formula & symmetry & theory & elastic constant (C46) [GPa] \\
\hline
monoclinic Ba6MgSr3 & P2_1/m & r2SCAN & 0.1 \\